{"compound": "SiO2(101) (α-cristobalite, OSiMe3: 2.4 nm⁻², OH: 2.4 nm⁻²)", "system": "C atom (in a molecule with no bond to the surface; bonded to 2 H and 2 C; one of 2 alike) of intact adsorbed butanal, coverage 0.61 per nm²", "method": "r²SCAN+rVV10", "remark": "one of several forms of this termination; at best metastable, as a reacted form is lower", "d_C-H [Å]": 1.09, "shortest C-C bond distance [Å]": 1.52, "largest bond length d(C–C) [Å]": 1.53, "height along the surface normal, measured from the adsorbate-free slab's topmost heavy atom [Å]": -0.4}
{"compound": "surface-fluorinated monoclinic HfO2(001) bearing 7.6 bridging fluorine atoms per square nanometer", "system": "C atom (bonded to 3 H and N; one of 2 alike) of intact adsorbed HNMe2, coverage 0.95 per nm²", "method": "r²SCAN+rVV10", "remark": "one of several forms of this termination; the surface is metastable, as it has a lower form", "d_C-H [Å]": 1.09, "d_C-N [Å]": 1.47, "height along the surface normal, measured from the adsorbate-free slab's topmost heavy atom [Å]": 1.7}
{"compound": "fluorinated rutile TiO2(110), with 5.2 terminal F and 5.2 bridging F per nm²", "system": "C atom (bonded to 3 H and O) of intact adsorbed MeOH, coverage 0.87 per nm²", "method": "r²SCAN+rVV10", "remark": "one of several forms of this termination; the surface is metastable, as it has a lower form", "d_C-H [Å]": 1.09, "d_C-O [Å]": 1.44, "height along the surface normal, measured from the adsorbate-free slab's topmost heavy atom [Å]": 1.6}
{"compound": "bare cubic TaN(100), distorted", "system": "C atom (bonded to 3 H and O) of intact adsorbed SiMe3(OMe), coverage 0.65 per nm²", "method": "r²SCAN+rVV10", "remark": "the thin slab distorts; the surface is metastable, as it has a lower form; at best metastable, as a reacted form is lower", "d_C-H [Å]": 1.09, "d_C-O [Å]": 1.45, "height along the surface normal, measured from the adsorbate-free slab's topmost heavy atom [Å]": 2.2}
{"compound": "p(2×2) asymmetric-dimer reconstruction of clean Si(100)", "system": "C atom (bonded to 2 H, N and C) of intact adsorbed EtNH2, coverage 0.85 per nm²", "method": "r²SCAN+rVV10", "d_C-H [Å]": 1.09, "d_C-N [Å]": 1.49, "C–C bond length [Å]": 1.51, "height along the surface normal, measured from the adsorbate-free slab's topmost heavy atom [Å]": 1.5}
{"compound": "bare (100) face of TiN", "system": "C atom (bonded to 3 H and C) of intact adsorbed Si(nPr)(OMe)3, coverage 0.56 per nm²", "method": "r²SCAN+rVV10", "d_C-H [Å]": 1.09, "C–C bond length [Å]": 1.52, "height along the surface normal, measured from the adsorbate-free slab's topmost heavy atom [Å]": 3.9}
{"compound": "bare (110) face of InP", "system": "C atom (in C2H5; bonded to 2 H and C, and to In of the surface) of the adsorbed product of the step ZnEt2 → ZnEt* + Et*, coverage 0.68 per nm²", "method": "r²SCAN+rVV10", "remark": "the product may have lower forms", "d_C-H [Å]": 1.09, "C–C bond length [Å]": 1.52, "C(adsorbate)-In(surface) bond distance [Å]": 2.19, "height along the surface normal, measured from the adsorbate-free slab's topmost heavy atom [Å]": 1.7}
{"compound": "clean (111) surface of copper", "system": "C atom (bonded to 2 H and 2 C; one of 2 alike) of intact adsorbed BuPO3H2, coverage 0.67 per nm²", "method": "r²SCAN+rVV10", "d_C-H [Å]": 1.10, "C–C bond length [Å]": 1.52, "height along the surface normal, measured from the adsorbate-free slab's topmost heavy atom [Å]": 3.5}
{"compound": "non-crystalline Ta2O5 carrying 4.7 OH per nm² of surface", "system": "C atom (in C6H15O3Ti; bonded to H, O and 2 C; one of 2 alike) of the adsorbed product of the step O-Ti(OiPr)3* + H2O → O-Ti(OH)(OiPr)2* + iPrOH (earlier: Ti(OiPr)4 binds at O-H and loses OiPr as iPrOH), coverage 0.79 per nm²", "method": "r²SCAN+rVV10", "remark": "one small patch, and a learned potential made the glass; the surface is metastable, as it has a lower form; the product may have lower forms", "d_C-H [Å]": 1.10, "d_C-O [Å]": 1.43, "C–C bond length [Å]": 1.52, "height along the surface normal, measured from the adsorbate-free slab's topmost heavy atom [Å]": 0.8}
{"compound": "hydroxylated α-Al2O3(0001) termination with 15.3 μ-OH/nm²", "system": "C atom (in C5H5Ni; bonded to H, 2 C and Ni; one of 5 alike) of the adsorbed product of the step O-H* + NiCp2 → O-Ni(C5H5)* + CpH, coverage 0.73 per nm²", "method": "r²SCAN+rVV10", "remark": "the product may have lower forms", "d_C-H [Å]": 1.08, "shortest C-C bond distance [Å]": 1.42, "largest bond length d(C–C) [Å]": 1.43, "d_C-Ni [Å]": 2.19, "height along the surface normal, measured from the adsorbate-free slab's topmost heavy atom [Å]": 3.3}
{"compound": "hydroxylated monoclinic ZrO2(001), with 7.5 bridging OH per nm²", "system": "C atom (in C9H17N2Zr; bonded to H, 2 C and Zr; one of 5 alike) of the adsorbed product of the step O-H* + ZrCp(NMe2)3 → O-Zr(C5H5)(NMe2)2* + HNMe2, coverage 0.93 per nm²", "method": "r²SCAN+rVV10", "remark": "the product may have lower forms", "d_C-H [Å]": 1.08, "C–C bond length [Å]": 1.41, "d_C-Zr [Å]": 2.61, "height along the surface normal, measured from the adsorbate-free slab's topmost heavy atom [Å]": 3.6}